Simulation summary

LiTa3Ru4 (I4/mmm), (105) surface by r²SCAN → vacuum work function 3.78 eV
K$_{2}$TiSeS$_{2}$ (C2/c, No. 15) by r2SCAN+rVV10 → magnetic moment per atom 0.00 μB per atom
Ti$_{5}$C$_{4}$O$_{2}$ (R-3m, No. 166) by r²SCAN → magnetic moment per atom 0.00 μB per atom
CoReO4 (C2/m) by HSE06 → E$_{form}$ -1.52 eV/atom
CaSc$_{2}$SiS$_{2}$ (Cmcm, No. 63) by r²SCAN → shear modulus G 59 GPa, tensile modulus 143 GPa
Ti$_{8}$CN$_{4}$ (P-4m2, No. 115), neutral nitrogen-site vacancy, nitrogen-rich environment by r²SCAN → E$_{f}$ 4.16 eV
Rb$_{2}$Co$_{3}$Ga$_{13}$ (Pmma, No. 51) by r²SCAN → magnetic moment per atom 0.00 μB per atom
ordered In$_{0.5}$Al$_{0.5}$SiSe$_{2}$S (I4/mcm, No. 140), indium-site vacancy by the study of a defect (r2SCAN+rVV10, against HSE06's band edges) → defect formation enthalpy at mid-gap E$_{F}$ under the growth conditions most favourable to the defect -0.86 eV
Cu$_{2}$ReCl$_{6}$ (P2$_{1}$/c, No. 14) by HSE06 → calculated lowest direct bandgap 2.23 eV, calculated band gap with SOC 2.11 eV
TaPt$_{2}$ (P-3m1, No. 164) by r²SCAN → E$_{form}$ -0.41 eV/atom
HgZn$_{2}$Si$_{3}$As$_{6}$ (012) (I2$_{1}$2$_{1}$2$_{1}$, No. 24) by r²SCAN → specific surface energy 0.70 J/m^2
La2RuIr5 (P-3m1), (10-10) surface by r2SCAN+rVV10 → vacuum work function 3.58 eV